Calculated properties

Task: estimate the PBEsol+D3(BJ) result for a neutral B interstitial in Ga2AlB3As6 (Cm) (48-atom cell, from the pure elements) (remark: doubtful: it includes the strain energy of another functional's geometry).
Answer: ΔEf 2.6 eV

Q: What does PET-OMAD-S (machine-learned potential) give for a neutral Se antisite on the Te site (site 2 of 4) in Hg6ZnSe3Te4 (Cm) (42-atom host supercell, chemical potentials taken from the elemental phases)?
A: The ΔEf is -0.2 eV.

Q: What does AM05 give for a neutral Se vacancy (site 3 of 3) in TaPtSSe3 (P3m1) (24-atom host supercell, chemical potentials taken from the elemental phases) (remark: doubtful: it includes the strain energy of another functional's geometry)?
A: The ΔEf is 1.6 eV.

Task: estimate the HSE06 result for a neutral O vacancy (site 4 of 5) in Li2UMo2O10 (P-1) (30-atom host supercell, chemical potentials taken from the elemental phases) (remark: doubtful: it includes the strain energy of another functional's geometry).
Answer: ΔEf 4.8 eV

Q: What does MACE-MPA-0 (machine-learned potential) give for a neutral W vacancy (site 2 of 2) in Ti2TaW2N5 (P3m1) (40-atom cell, from the pure elements)?
A: The ΔEf is 0.4 eV.

Q: What does rMS-RPBEl give for a neutral Ru antisite on the Ta site in Ta2W2Ru (I4/mmm) (25-atom host supercell, chemical potentials taken from the elemental phases) (remark: doubtful: it includes the strain energy of another functional's geometry)?
A: The ΔEf is 1.2 eV.

Q: What does PBEsol give for a neutral C antisite on the Si site (site 5 of 7) in TiSi7C8 (Cm) (64-atom host supercell, chemical potentials taken from the elemental phases) (remark: doubtful: the cell isn't fully relaxed)?
A: The ΔEf is 3.7 eV.

Task: estimate the r2SCAN result for a neutral Ru antisite on the Al site (8-fold site) in Ru2CoAl3 (P4/nmm) (24-atom host supercell, chemical potentials taken from the elemental phases).
Answer: ΔEf 2.0 eV

Q: What does PET-MAD-S 1.6 (machine-learned potential) give for a neutral Zr-on-Cu antisite in ZrRh2Cu (Fm-3m) (32-atom cell, from the pure elements)?
A: The ΔEf is -1.5 eV.

Task: estimate the PBEsol+D3(BJ) result for the neutral As self-interstitial in In2AlPAs2 (P1) (24-atom host supercell, chemical potentials taken from the elemental phases) (remark: doubtful: it includes the strain energy of another functional's geometry).
Answer: ΔEf 2.8 eV

Q: What does r2SCAN give for a neutral N vacancy in Mn2AuN (R-3m) (28-atom host supercell, chemical potentials taken from the elemental phases)?
A: The ΔEf is 1.2 eV.

Task: estimate the PET-OMat-S (machine-learned potential) result for a neutral Pd antisite on the Fe site in FePd7 (Fm-3m) (iron-rich, 32 atoms/cell).
Answer: ΔEf 0.2 eV

Task: estimate the r2SCAN result for a neutral Cd vacancy in CdZn2Se3 (I-4m2) (30-atom host supercell, chemical potentials taken from the elemental phases).
Answer: ΔEf 3.5 eV

Q: What does TM give for a neutral O vacancy (site 3 of 3) in Sc5CO5 (C2/m) (33-atom host supercell, chemical potentials taken from the elemental phases) (remark: doubtful: it includes the strain energy of another functional's geometry)?
A: The ΔEf is 6.7 eV.

Task: estimate the LDA result for a neutral Al vacancy (site 3 of 3) in Cu2GaAl3 (P-4m2) (48-atom host supercell, chemical potentials taken from the elemental phases) (remark: doubtful: it includes the strain energy of another functional's geometry).
Answer: ΔEf 2.2 eV

Q: What does HSE06 give for a neutral Nb vacancy in TaNbFe2B2 (Amm2) (30-atom host supercell, chemical potentials taken from the elemental phases) (remark: doubtful: it includes the strain energy of another functional's geometry)?
A: The ΔEf is 4.2 eV.

Task: estimate the r2SCAN result for a neutral N vacancy (next to 2 Ga and 4 Sc) in ScGaN2 (C2/m) (32-atom host supercell, chemical potentials taken from the elemental phases).
Answer: ΔEf 3.6 eV

Q: What does PBEsol give for a neutral Al vacancy in V3Al (Cmmm) (aluminum-rich, 36 atoms/cell)?
A: The ΔEf is 2.0 eV.

Task: estimate the HSE06 result for a neutral Ra interstitial in RaSrBr4 (R-3m) (24-atom cell, from the pure elements) (remark: doubtful: it includes the strain energy of another functional's geometry).
Answer: ΔEf 2.3 eV

Q: What does LDA give for a neutral Ge vacancy (site 1 of 10) in Ge5Si2 (R3m) (silicon-rich, 42 atoms/cell) (remark: doubtful: it includes the strain energy of another functional's geometry)?
A: The ΔEf is 2.8 eV.

Task: estimate the optB88-vdW result for a neutral S vacancy (site 4 of 4) in Ti3S4Se2 (P3m1) (36-atom host supercell, chemical potentials taken from the elemental phases) (remark: doubtful: it includes the strain energy of another functional's geometry).
Answer: ΔEf 3.3 eV

Q: What does r2SCAN give for a neutral Hf vacancy in HfCuAl5 (P4/mmm) (28-atom host supercell, chemical potentials taken from the elemental phases)?
A: The ΔEf is 1.1 eV.

Task: estimate the PBEsol result for a neutral Cu antisite on the Y site in YCuAs2 (C2/m) (32-atom host supercell, chemical potentials taken from the elemental phases).
Answer: ΔEf 4.9 eV

Q: What does HSE06+D3(BJ) give for the neutral Cl self-interstitial in InSbCl6 (P312) (24-atom host supercell, chemical potentials taken from the elemental phases) (remark: doubtful: it includes the strain energy of another functional's geometry)?
A: The ΔEf is 1.3 eV.